When TiGaBa3N4 in P-1, no. 2 is calculated with DFT (r2SCAN), the formation energy is -1.04 eV/atom. When SrSnSb2 in C2/m (no spin) is calculated with DFT (r2SCAN), the mean atomic volume is 34.0 A^3/atom. We ran r2SCAN+U on Cu6Ca5O12 in P2/c, no. 13 and found that its E(trial's own order) − E(lowest order found, collinear or not) is 0.0 meV per magnetic atom, its noncollinear stabilization energy with the crystal structure held fixed is 0.0 meV per magnetic atom, its energy gain of noncollinear order over the lowest collinear state is 0.0 meV per magnetic atom, its noncoplanar energy gain ΔE vs. the lowest collinear or coplanar spin arrangement is 0.0 meV per magnetic atom, its energy gain of the most stable spin configuration, collinear or otherwise, over ferromagnetic alignment is 3 meV per magnetic atom and its μ₀M (noncollinearity allowed) is 0.00 T. When Ti4Te5 in C2/c, no. 15 is calculated with r2SCAN+rVV10 (remark: the magnetic order is undecided), the largest atom-resolved magnetic moment is 0.89 Bohr magnetons, the magnetization is 0.00 T, the modulus of the electron spin polarization P(E_F) is 0.00 % and the energy advantage of parallel spin alignment over the best alternative arrangement is -23 meV per magnetic atom. When MgTb2S4 in Cmc21, no. 36 is calculated with DFT (r2SCAN), the shear modulus G is 38 GPa and the Young's modulus E is 97 GPa. We ran DFT (r2SCAN) on the (0001) surface of Ga12BaO19 in P63mc, no. 186 (remark: may be polar) and found that its surface energy per unit area is 1.23 J/m2. When MnS2 in P42/nmc, no. 137 (double counting: fixed, bands: r2scan, kelvin: 300) is calculated with r2SCAN+DMFT at 300 K with a fixed double counting, the share of the density of states projected onto magnetic ions at the poorer gap edge in dynamical mean-field theory (0 if there is no gap or a wide band sets it) is 0.00 %. We ran hybrid DFT (HSE06) on CuPO4 in P21/c, no. 14 (spin-unpolarized) and found that its mean atomic volume is 11.7 A^3/atom. When Cu3SF in P31c is calculated with r2SCAN+rVV10, the crystallographic density D_x is 5.77 g/cc, the energy relative to competing phases is 74 meV per atom and the cohesive energy of the solid is 3.89 eV/atom. When YBa3N3 in C2/m, no. 12 is calculated with DFT (r2SCAN), the crystallographic density D_x is 5.49 g/cc, the energy relative to competing phases is 166 meV per atom and the cohesive energy of the solid is 4.36 eV/atom. We ran DFT (r2SCAN) on Ta3Te5 in P21/m, no. 11 and found that its formation energy is -0.38 eV/atom. When MoSnO3 in P21/c, no. 14 is calculated with r2SCAN+rVV10, the magnetic moment is 0.00 μB/atom. When PdHfO4 in P-3m1 is calculated with DFT (r2SCAN), the crystallographic density D_x is 7.77 g/cc, the energy relative to competing phases is 173 meV per atom and the cohesive energy of the solid is 5.59 eV/atom. When InSbO3 in P41, no. 76 is calculated with r2SCAN+rVV10, the crystallographic density D_x is 6.11 g/cc, the energy relative to competing phases is 43 meV per atom and the cohesive energy of the solid is 4.44 eV/atom. We ran DFT (r2SCAN) on MoPaO4 in I41md, no. 109 and found that its magnetic moment is 0.00 μB/atom. We ran DFT (r2SCAN) on AgCuC in P3, no. 143 and found that its crystallographic density D_x is 7.85 g/cc, its energy relative to competing phases is 57 meV per atom, its cohesive energy of the solid is 4.74 eV/atom and its DOS(E_F) is 0.18 per eV per atom. We ran DFT (r2SCAN) on cubic perovskite NbBaO3 and found that its shear modulus G is 99 GPa and its Young's modulus E is 253 GPa. We ran DFT (r2SCAN) on EuPtTiTe5 in P21/m (remark: the magnetic order is undecided) and found that its largest atom-resolved magnetic moment is 6.81 Bohr magnetons, its magnetization is 0.34 T, its modulus of the electron spin polarization P(E_F) is 70 % and its energy advantage of parallel spin alignment over the best alternative arrangement is 0.0 meV per magnetic atom. We ran DFT (r2SCAN) on NiMnTi2N4 in P21/m and found that its largest atom-resolved magnetic moment is 3.23 Bohr magnetons, its magnetization is 0.00 T, its modulus of the electron spin polarization P(E_F) is 0.00 % and its energy advantage of parallel spin alignment over the best alternative arrangement is -69 meV per magnetic atom. We ran DFT (r2SCAN) on NbCuLi2S4 in I-4, no. 82 and found that its magnetic moment is 0.00 μB/atom. When the (114) surface of HfTe in I41md, no. 109 is calculated with DFT (r2SCAN), the surface energy per unit area is 1.10 J/m2. We ran DFT (r2SCAN) on PtCo2Nb in I4/mmm, no. 139 and found that its calculated bandgap is 0.00 eV. We ran r2SCAN+rVV10 on Sc2Ag3Sb3 in R3c and found that its mean atomic volume is 23.5 A^3/atom. We ran r2SCAN+U on the (011) surface of NiSO4 in Pnma and found that its surface energy per unit area is 0.63 J/m2. When Rh2Ti3 in P4/mmm, no. 123 is calculated with DFT (r2SCAN), the crystallographic density D_x is 7.67 g/cc, the energy relative to competing phases is 70 meV per atom, the cohesive energy of the solid is 5.64 eV/atom and the DOS(E_F) is 0.92 per eV per atom. We ran DFT (r2SCAN) on V3TiN4 in Cmmm, no. 65 and found that its formation energy is -1.43 eV/atom. We ran DFT (r2SCAN) on Ag5(BF4)2F4 in P-1 and found that its ΔE for F2 release is 3.50 eV per molecule and its first-step weight loss due to F2 release is 2.4 %. We ran DFT (r2SCAN) on V2TaC2 in P21/m, no. 11 and found that its formation energy is -0.59 eV/atom. We ran DFT (r2SCAN) on the (100) surface of VMgO2 in Fd-3m, no. 227 and found that its ionization energy is 1.71 eV. When Be7BP3 in P2221, no. 17 is calculated with DFT (r2SCAN), the magnetic moment is 0.00 μB/atom. When NiLa2SrTe5 in P1, no. 1 is calculated with DFT (r2SCAN) (remark: the magnetic order is undecided), the magnetic moment is 0.11 μB/atom. When Ba7Ir2O12(O2) in C2 is calculated with DFT (r2SCAN), the magnetic moment is 0.00 μB/atom.